Simulation summary

| crystal | symmetry | functional | result |
|---|---|---|---|
| monoclinic RbKZn2Br6 | C2/c, No. 15 | r2SCAN+rVV10 | nearest neighbours (Zn–Br) 2.34 Å; nearest neighbours (K–Br) 3.26 Å; nearest neighbours (Rb–Br) 3.50 Å |
| CaNi4GeP2 | P4/mmm | r2SCAN meta-GGA | nearest neighbours (Ni–P) 2.24 Å; nearest neighbours (Ni–Ge) 2.37 Å; nearest neighbours (Ca–P) 2.99 Å |
| tetragonal MgZrNi2Bi2 | I-42d, No. 122 | r2SCAN meta-GGA | nearest neighbours (Zr–Ni) 2.64 Å; nearest neighbours (Ni–Bi) 2.68 Å; nearest neighbours (Mg–Ni) 2.75 Å |
| rhombohedral Mn2Rh4GaGe | R-3m, No. 166 | r2SCAN meta-GGA | nearest neighbours (Rh–Ge) 2.58 Å; nearest neighbours (Mn–Rh) 2.59 Å; nearest neighbours (Rh–Ga) 2.62 Å |
| monoclinic MnPd4Pt | P2/m, No. 10 | r2SCAN meta-GGA | nearest neighbours (Mn–Pd) 2.72 Å; nearest neighbours (Pd–Pt) 2.73 Å |
| NaEuCr2O8 | I-4m2 | r2SCAN meta-GGA | nearest neighbours (Cr–O) 1.64 Å; nearest neighbours (Eu–O) 2.37 Å; nearest neighbours (Na–O) 2.40 Å |
| orthorhombic Sc2Rh3Al | Cmmm, No. 65 | r2SCAN meta-GGA | nearest neighbours (Rh–Al) 2.65 Å; nearest neighbours (Sc–Rh) 2.67 Å |
| tetragonal NdCu2Ge2 | I4/mmm, No. 139 | r2SCAN meta-GGA | nearest neighbours (Cu–Ge) 2.44 Å; nearest neighbours (Nd–Ge) 3.18 Å |
| Co5Ni | Cm | r2SCAN meta-GGA | nearest neighbours (Co–Co) 2.44 Å; nearest neighbours (Co–Ni) 2.46 Å |
| C9H9FN2O | P-1 | r2SCAN+rVV10 | nearest neighbours (H–N) 1.03 Å; nearest neighbours (C–H) 1.08 Å; nearest neighbours (C–O) 1.23 Å; nearest neighbours (C–N) 1.29 Å; nearest neighbours (C–F) 1.36 Å; nearest neighbours (C–C) 1.37 Å |
| SrPd3AuIn | P-6m2 | r2SCAN meta-GGA | nearest neighbours (Pd–Au) 2.72 Å; nearest neighbours (Pd–In) 2.72 Å; nearest neighbours (Sr–Au) 3.31 Å |
| orthorhombic YPt10Bi | Pmmm, No. 47 | r2SCAN meta-GGA | nearest neighbours (Pt–Pt) 2.63 Å; nearest neighbours (Pt–Bi) 3.06 Å; nearest neighbours (Y–Pt) 3.07 Å |
| orthorhombic Ba3Mg4Zn4 | Immm, No. 71 | r2SCAN meta-GGA | nearest neighbours (Mg–Zn) 2.91 Å; nearest neighbours (Ba–Zn) 3.39 Å |
| cubic InGa7Sb8 | F-43m, No. 216 | r2SCAN+rVV10 | nearest neighbours (Ga–Sb) 2.64 Å; nearest neighbours (In–Sb) 2.76 Å |
| orthorhombic Nb5P3 | Pnma, No. 62 | r2SCAN meta-GGA | nearest neighbours (Nb–P) 2.44 Å |
| orthorhombic Zr3Co | Cmcm, No. 63 | r2SCAN meta-GGA | nearest neighbours (Zr–Co) 2.60 Å |
| Ba6BiSe2At3 | C2/m | r2SCAN+rVV10 | nearest neighbours (Ba–Se) 3.27 Å; nearest neighbours (Ba–Bi) 3.39 Å; nearest neighbours (Ba–At) 3.60 Å |
| monoclinic Ca2Ir2GaAl3 | Cm, No. 8 | r2SCAN meta-GGA | nearest neighbours (Ir–Al) 2.50 Å; nearest neighbours (Ir–Ga) 2.55 Å; nearest neighbours (Ca–Ir) 2.89 Å |
| triclinic FeV(PO4)2F2 | P-1, No. 2 | r2SCAN+U | nearest neighbours (P–O) 1.50 Å; nearest neighbours (V–O) 1.81 Å; nearest neighbours (V–F) 1.86 Å; nearest neighbours (Fe–O) 1.95 Å |
| monoclinic Cu4Al | P21/m, No. 11 | r2SCAN meta-GGA | nearest neighbours (Cu–Cu) 2.53 Å; nearest neighbours (Cu–Al) 2.55 Å |
| C16H13BrFN3O2S | P-1 | r2SCAN+rVV10 | nearest neighbours (C–H) 1.08 Å; nearest neighbours (C–N) 1.29 Å; nearest neighbours (C–F) 1.35 Å; nearest neighbours (C–C) 1.37 Å; nearest neighbours (O–S) 1.44 Å; nearest neighbours (C–Br) 1.90 Å |
| orthorhombic KIn(SeO3)2 | Pnma, No. 62 | r2SCAN meta-GGA | nearest neighbours (Se–O) 1.69 Å; nearest neighbours (In–O) 2.13 Å; nearest neighbours (K–O) 2.76 Å |
| cubic La4PtIn | F-43m, No. 216 | r2SCAN meta-GGA | nearest neighbours (La–Pt) 3.00 Å; nearest neighbours (In–In) 3.24 Å; nearest neighbours (La–In) 3.49 Å |
| tetragonal Y3AgIn2 | P4/mmm, No. 123 | r2SCAN meta-GGA | nearest neighbours (Y–Ag) 3.13 Å; nearest neighbours (Y–In) 3.26 Å |
| monoclinic Sn6Se5S | C2/m, No. 12 | r2SCAN+rVV10 | nearest neighbours (Sn–S) 2.91 Å; nearest neighbours (Sn–Se) 2.97 Å |
| tetragonal Ra2ScO3F | I4mm, No. 107 | r2SCAN meta-GGA | nearest neighbours (Sc–O) 2.01 Å; nearest neighbours (Sc–F) 2.44 Å; nearest neighbours (Ra–O) 2.78 Å; nearest neighbours (Ra–F) 2.80 Å |
| monoclinic NaTl2PuCl6 | P21/c, No. 14 | r2SCAN+U | nearest neighbours (Pu–Cl) 2.72 Å; nearest neighbours (Na–Cl) 2.77 Å; nearest neighbours (Tl–Cl) 3.18 Å |
| orthorhombic MgCoAs | Pnma, No. 62 | r2SCAN meta-GGA | nearest neighbours (Co–As) 2.36 Å; nearest neighbours (Mg–Co) 2.72 Å |
| monoclinic Na3MnNp2N6 | C2/m, No. 12 | r2SCAN meta-GGA | nearest neighbours (Np–N) 1.97 Å; nearest neighbours (Mn–N) 2.00 Å; nearest neighbours (Na–N) 2.52 Å |
| orthorhombic Sc5Zr3 | Cmmm, No. 65 | r2SCAN meta-GGA | nearest neighbours (Sc–Zr) 3.16 Å; nearest neighbours (Zr–Zr) 3.16 Å; nearest neighbours (Sc–Sc) 3.23 Å |
| trigonal Ba3CaZn8 | P3m1, No. 156 | r2SCAN meta-GGA | nearest neighbours (Zn–Zn) 2.63 Å; nearest neighbours (Ca–Zn) 3.20 Å; nearest neighbours (Ba–Zn) 3.30 Å |
| FePt2Cu3 | Fddd | r2SCAN meta-GGA | nearest neighbours (Cu–Cu) 2.56 Å; nearest neighbours (Pt–Cu) 2.59 Å; nearest neighbours (Fe–Pt) 2.61 Å |